Calculated properties

| Crystal | Space group | Case | measured | Theory | Remark | Result |
|---|---|---|---|---|---|---|
| ordered Li2Hg0.25Cd0.75Cl4 | C2/m | - | - | r2SCAN+rVV10 | - | E_f -1.72 eV per atom |
| H3CO–Si–O–Si(CH2)–SH surface dimer | - | - | - | PBE | - | combined strain and steric hindrance energy 1.13 eV per dimer |
| Na2MgF4 | I4/mmm | (101) surface, another cut | - | r2SCAN | perhaps lowered by a distortion | surface energy per unit area 1.11 J m-2 |
| K2MgO2 | Ibam | - | - | r2SCAN | - | E_f -1.89 eV per atom |
| Cu2Ba4O7 | C2/m | - | - | r2SCAN | the magnetic order is undecided | magnetic moment per atom 0.06 μB/atom |
| CsBa4Pt4Au | Cmc21 | (010) surface | - | PBE | - | surface energy per unit area 0.13 J m-2 |
| NV⁻ in strained 3C-SiC (back-site C, ε = (−1.8, +0.2, +2)%) | - | - | - | VASP (PBE) | - | longitudinal zero-field splitting 2228 MHz; rhombic ZFS parameter 408 MHz; Fermi contact interaction for carbon-13 at C1 45.7 MHz; anisotropic hyperfine constant b of ¹³C at C1 28.1 MHz |
| MoS2, doped with 10^19 cm⁻³ Nb, grown at 700 °C with anion share 0.1 | - | - | - | VASP (PBEsol with hybrid band edges) | an upper limit | log10 of the compensating charge concentration in cm⁻³ 12 |
| BiZr3Th | I4/mmm | - | - | r2SCAN+rVV10 | - | crystallographic density Dx 9.00 g/cc; atomisation energy per atom 5.70 eV per atom; Fermi-level density of states 0.73 per eV per atom |
| ramsdellite TiO2 | Pnma | - | - | the study of doping limits (r2SCAN, against HSE06's band edges) | - | E_pin(p-type) − E_VBM 2.08 eV; n-type doping limit below the conduction band minimum 0.31 eV |
| Be3Ni | Pm-3m | (100) surface, treated as non-magnetic | - | PBE | - | surface energy per unit area 2.25 J m-2 |
| NdPO4 | I41/amd | - | - | PBEsol | - | f-electron excitation energy to the unoccupied bands in the Hubbard-I approximation 7.3 eV |
| HfGaSb | P4/nmm | - | - | r2SCAN | - | incompressibility 97 GPa |
| Si: silicon with 2 B and 1 F added, and 1 Si removed, in charge state −1, structure 7e2c4e | - | - | - | Our DFT code (PBEsol) | - | energy change from the start -1.56 eV |
| Bi2CsF7 | Pmmn | - | - | r2SCAN | - | magnetic moment per atom 0.00 μB/atom |
| IrLuSi3 | I4mm | - | - | r2SCAN | - | crystallographic density Dx 9.03 g/cc; decomposition energy (negative if stable) 45 meV/atom; atomisation energy per atom 5.83 eV per atom; Fermi-level density of states 0.23 per eV per atom |
| TiCoTe | F-43m | - | - | r2SCAN+rVV10 | - | atomic volume 16.8 Å^3/atom |
| GeS | P21/c | - | GeS (orthorhombic, Pnma): formation enthalpy -69 kJ/mol | r2SCAN+D4 | - | E_f -0.27 eV per atom |
| Cu2Al2SeS3 | Pm | - | - | r2SCAN+rVV10 | - | atomic volume 18.9 Å^3/atom |
| SnS grown in a hydrogen ambient (10^−4 bar, 500 °C, anion share 1) with Na at a doping level of 10^19.6 cm⁻³ and given a post-growth anneal at 350 °C | - | - | - | HSE (33% exact exchange) defect energies in mass action | hydrogen from H2 or its compound with the anion, whichever gives it the lower chemical potential; in holes, at the solubility limit | log10 of the doping limit per cubic centimeter 19.78 |
| Cu–Ta alloy (Ta content: 0.2%, crystallite size: 200 nm, grain boundary type: Σ5(100) twist) | - | - | - | Our DFT code (PBE) with saddles | - | solute concentration in the grain interior 0.165 at%; segregation energy E_seg -0.570 eV; log10 of the time-to-failure (TTF) in h 4.13 |
| Al7Cu3Ni | R3m | - | - | r2SCAN | - | atomic volume 15.0 Å^3/atom |
| W2TaB4 | Immm | - | - | r2SCAN | - | E_f -0.51 eV per atom |
| CoLaSi2 | Cmcm | (150) surface | - | r2SCAN | - | work function φ 3.60 eV |
| TiVN2 | R-3m | - | - | r2SCAN | - | atomic volume 9.3 Å^3/atom |
| Pd3Hf2Mg3 | P4mm | - | - | r2SCAN | - | computed energy band gap 0.00 eV |
| Pb3Pt | P63/mcm | - | - | r2SCAN | - | E_f -0.14 eV per atom |
| Sc2AlF9 | P-3m1 | - | - | r2SCAN | - | magnetic moment per atom 0.00 μB/atom |
| H in Rh containing 1000 ppm Ir at 150 °C | - | - | - | PBE with harmonic transition-state theory and trapping | - | log10 of the apparent diffusion coefficient in m²/s -12.08 |
| AgYTe2 | Pnma | - | AgYTe2 (trigonal, CuScS2 type, P3m1): density 6.6 g/cm³ (X-ray) | r2SCAN+rVV10 | - | crystallographic density Dx 6.19 g/cc; decomposition energy (negative if stable) 14 meV/atom; atomisation energy per atom 4.20 eV per atom |
| ZrTe3 | P21/m | (001) surface | - | PBE | - | work function φ 4.89 eV |
| ThSiTe | P4/nmm | (001) surface | - | r2SCAN+rVV10 | - | surface energy per unit area 0.37 J m-2 |